Simulation summary

| Formula | Space group | Functional | Result |
|---|---|---|---|
| tetragonal ZrNi6Al | P4/mmm | r2SCAN | Bader volume averaged over Zr sites 11.8 Å³; Bader volume averaged over Ni sites 13.0 Å³; Bader volume averaged over Al sites 5.3 Å³ |
| tetragonal La2Pd2Sn | P4/mbm | r2SCAN | imaginary part of the dielectric constant due to interband transitions at 3 eV 14; imaginary part of the dielectric constant due to interband transitions at 5 eV 8.0 |
| monoclinic Mn2ZrF8·6H2O | C2/c | r²SCAN+U+rVV10 | valence-band separation E_v1 − E_v2 within the VBM spin channel 0.00 eV |
| orthorhombic BiSc2NpO8 | Cmmm | r2SCAN | DOS effective mass m_d* of the conduction band 4.3 m_e; effective density of states in the conduction band at 300 K 2.2e+20 per cm³; ΔE to next CB (same spin) 1.10 eV; hole effective mass m_h* 0.53 m_e; DOS effective mass m*_DOS (holes) 4.3 m_e; N_V (300 K) 2.2e+20 per cm³ |